rev-vdW-DF2 predicts that a sheet of triclinic Sn3Se2S4 (P-1) (2 layers) has a VBM depth below vacuum of 6.58 eV. r2SCAN gives a (100)-oriented surface of monoclinic In6P5As (C2) (12.5 Å film) a VBM depth below vacuum of 5.35 eV. HISS predicts that the (100) surface of BeCdSe2 (Pmn21) (9.7 Å film) has a VBM depth below vacuum of 6.72 eV. HISS gives a (11-20)-oriented surface of rhombohedral BaOsF6 (R-3) (11.2 Å film) a VBM depth below vacuum of 7.62 eV. HSE06 gives a (11-20)-oriented surface of rhombohedral In3Al2P3Sb2 (R3m) (6.3 Å film) a VBM depth below vacuum of 5.41 eV. HSE06 predicts that a sheet of AgAuCl4 has a VBM depth below vacuum of 7.80 eV. r²SCAN+rVV10 gives a sheet of monoclinic MgV2O2F8 (C2/m) (1 layer) a VBM depth below vacuum of 10.23 eV. HSE06+D3 gives a sheet of rhombohedral HfZr3S8 (R-3m) (2 layers) a VBM depth below vacuum of 7.05 eV. PBEsol predicts that a (110)-oriented surface of tetragonal Al2CS (I-42d) (7.1 Å film) has a VBM depth below vacuum of 5.28 eV. r2SCAN predicts that a (001)-oriented surface of monoclinic Ca2RhF8 (C2/m) (4.2 Å film) has a VBM depth below vacuum of 8.31 eV. r2SCAN predicts that antimony substituting for tin (Sb_Sn) in a sheet of SnSe (1 in 18) (remark: doubtful: the cells may differ in a second way, such as a distortion that only some of them made, so their differences needn't come from the stated change) has a VBM depth below vacuum of 3.65 eV. HSE12s gives a (10-10)-oriented surface of hexagonal Cd3S2Se (P63mc) (7.3 Å film) a VBM depth below vacuum of 6.38 eV. r²SCAN+SOC gives a (11-20)-oriented surface of rhombohedral Ga3Al2N3P2 (R3m) (6.8 Å film) a VBM depth below vacuum of 5.30 eV. rev-vdW-DF2 predicts that a sheet of rhombohedral HfSHBr (R3m) (2 layers) (remark: doubtful) has a VBM depth below vacuum of 6.83 eV. HSEsol gives the (010) surface of FeAsTe (P21/c) (12.1 Å film) a VBM depth below vacuum of 5.77 eV. PBEsol gives a (010)-oriented surface of monoclinic MgCd3Te4 (Cm) (9.2 Å film) a VBM depth below vacuum of 5.55 eV. LDA predicts that a (10-11)-oriented surface of trigonal PdTl2F6 (P-3m1) (10.4 Å film) has a VBM depth below vacuum of 7.56 eV. r²SCAN+SOC predicts that the (010) surface of Sc2GaAlN4 (C2/m) (7.7 Å film) has a VBM depth below vacuum of 4.02 eV. r2SCAN gives a (100)-oriented surface of orthorhombic Ti2VO6 (Pnnm) (4.7 Å film) a VBM depth below vacuum of 5.66 eV. PBEsol gives a (100)-oriented surface of orthorhombic Pb2SnS3 (Immm) (8.3 Å film) a VBM depth below vacuum of 4.47 eV. PBEsol gives a (100)-oriented surface of orthorhombic BeGeN2 (Pna21) (10.3 Å film) a VBM depth below vacuum of 5.53 eV. LDA predicts that a (010)-oriented surface of monoclinic CdZn3S3Se (Cm) (7.8 Å film) has a VBM depth below vacuum of 6.33 eV. PBEsol predicts that a (110)-oriented surface of orthorhombic CaY2Se4 (Imma) (5.8 Å film) has a VBM depth below vacuum of 5.40 eV. AM05 gives a (100)-oriented surface of tetragonal MgCd4S3Te2 (I-4m2) (6.5 Å film) a VBM depth below vacuum of 5.21 eV.